DFT results

Crystal & Space group & Case & Method & Remark & Result \\
\hline
(11-20)-oriented NiAs-type CrTe surface & - & d$_{slab}$ = 6.1 Å & HSE & - & maximum atom-resolved spin moment 4.027 μ_B \\
YNbO4 & P21 & - & GGA-PBEsol & - & ΔE$_f$ -3.20 eV per atom \\
SSe$_3$Ta$_2$ & P3m1, no. 156 & neutral sulfur-on-selenium antisite defect (site 3 of 3), vs. pure elements, 24 atoms/cell & PBE+D3(BJ) & - & ΔE$_f$ -0.55 eV \\
C$_5$Hf$_6$ & C2/m, no. 12 & chlorine at the carbon position (site 3 of 3), Cl doping level: 20% & r²SCAN & - & a-axis length 5.865 Å; unit cell dimension b 10.01 Å; unit-cell parameter c 5.774 Å; doped-site bond distance d$_{avg}$, averaged over the 6 nearest neighbours 2.543 Å; relative change in volume per atom 6.050 % \\
CoMnScV & P4mm, no. 99 & - & MACE-MPA-0 (machine-learned potential) & - & ΔE$_f$ -0.17 eV per atom \\
NiSiTi & F-43m, no. 216 & - & DFT-LDA & - & calculated E$_g$^dir 1.253 eV \\
MoNb$_3$S$_8$ & R3m, no. 160 & freestanding sheet, 2-layer-thick film & GGA-PBEsol & - & near-Fermi-level density of states (DOS, window half-width ≈ 0.2 eV) 0.649 states/eV per atom \\
CaAl2Si2 & P-3m1 & (11-20) surface, 6.2 Å film & GGA-PBE & - & average nearest-neighbor distance 2.590 Å; geometric slab thickness excluding atomic radii 4.545 Å; shortest interatomic distance 2.465 Å \\
As$_5$Ga$_2$In$_4$Sb & P3m1, no. 156 & silicon at the arsenic position (site 1 of 5), Si doping level: 6.67% & GGA-PBE & - & a-axis length 4.324 Å; unit-cell parameter c 21.15 Å; doped-site bond distance d$_{avg}$, averaged over the 4 nearest neighbours 2.541 Å; relative change in volume per atom -0.243 % \\
C$_2$NbSi & P3m1, no. 156 & bismuth at the silicon position (site 2 of 3), Bi doping level: 16.7% & vdW-DF-cx & - & near-Fermi-level density of states (DOS, window half-width ≈ 0.4 eV) 0.300 states/eV per atom \\
GeNi$_2$Pt$_4$Si$_5$ & Pm, no. 6 & - & DFT-LDA & doubtful: it includes the strain energy of another functional's geometry & energy relative to the composition-weighted average of Ni$_6$GeSi$_5$ and Pt$_6$GeSi$_5$ in their Pm forms 33.36 meV per atom \\
S$_2$Se$_2$TaW & P3m1, no. 156 & neutral tantalum-site vacancy, cell size N$_{atoms}$ = 24 & r2SCAN+rVV10 & - & mean outward displacement of first-shell atoms from the defect site 0.043 Å; maximum host-atom displacement 0.158 Å \\
(10-10)-oriented SSeZn$_2$ surface & P6$_3$mc, no. 186 & d$_{slab}$ = 13.4 Å & GGA-PBEsol & - & ionization energy 5.52 eV \\
(001)-oriented CdSe surface & Fm-3m, no. 225 & d$_{slab}$ = 8.6 Å & GGA-PBEsol & doubtful: it includes the strain energy of another functional's geometry & surface energy σ 0.36 J m⁻² \\
Al$_2$NbO$_8$Ta & P1, no. 1 & nitrogen at the oxygen position (site 4 of 8), site fraction 1/24 & GGA-PBE & - & calculated maximum bandgap in the neighbourhood of the Fermi energy 2.568 eV; calculated HOMO-LUMO energy gap ΔE$_{HL}$ 0.548 eV \\
Cd$_2$Mg$_2$SeTe$_3$ & Pmmm, no. 47 & - & GGA-PBE & - & near-Fermi-level density of states (DOS, window half-width ≈ 0.4 eV) 0.173 states/eV per atom \\
Ge$_2$STe & Pm, no. 6 & aluminum at the germanium position (2-fold site), at a (001) biaxial strain of +0.8% (ordered structure's axes), site fraction 1/16 & HSE & doubtful & total spin magnetic moment of the cell 0.000 μ_B; maximum atom-resolved spin moment 0.000 μ_B \\
F$_3$GeTl & P2$_1$/m, no. 11 & freestanding sheet, 2-layer-thick film & DFT-LDA & - & conduction band minimum below the vacuum level 2.84 eV \\
MgS$_3$Zn$_2$ & - & (010) slab, roughly 12 Å in thickness, corresponding to a {110} face of the cubic parent & revPBE+D3(BJ) & - & ionization energy 5.87 eV \\
AlRu$_3$ & Fm-3m, no. 225 & neutral aluminum-site vacancy, 32-atom simulation cell, Al-rich chemical potentials & PET-OMat-S (machine-learned potential) & - & ΔE$_f$ 2.96 eV \\
CoNiAl2 & P4/mmm & (110) surface, 8.0 Å film & DFT-LDA & - & E$_{vac}$ − E$_F$ 4.93 eV \\
(010)-oriented CGeSi$_6$ surface & Cm, no. 8 & d$_{slab}$ = 5.5 Å & r²SCAN & doubtful: the cells may differ in a second way, such as a distortion that only some of them made, so their differences needn't come from the stated change & near-Fermi-level density of states (DOS, window half-width ≈ 0.2 eV) 0.230 states/eV per atom \\
In2PSb & R3m & (11-20) surface, 6.6 Å film & GGA-PBEsol & - & average nearest-neighbor distance 2.609 Å; geometric slab thickness excluding atomic radii 5.206 Å; shortest interatomic distance 2.514 Å \\
GeN$_8$Si$_5$ & R-3m, no. 166 & neutral silicon-site vacancy (6-fold site), cell size N$_{atoms}$ = 28 & GGA-PBEsol & doubtful: the moment doesn't fit the electron count, so bands are partly filled on this k-mesh & total spin magnetic moment of the cell 0.610 μ_B; maximum atom-resolved spin moment 0.078 μ_B \\